Calculated properties

HSE gives monoclinic Ba2RhRuO6 [C2/m, No. 12] a calculated direct gap Eg^dir of 1.55 eV. r²SCAN gives orthorhombic SrMg5Ag2 [Immm, No. 71] a bandwidth of hyperbolic dispersion of 0.00 eV and a ⟨ε2^inter⟩ (800–2500 nm) of 37. r²SCAN+rVV10 gives rhombohedral AcSiBr [R-3m, No. 166] a formation enthalpy of -1.41 eV atom⁻¹. r²SCAN gives cubic La2RuGa6 [Fm-3m, No. 225] a reflectance at 450 nm of 55 %, a reflectance at 550 nm of 48 %, a reflectance at 633 nm of 52 % and a reflectance at 650 nm of 52 %.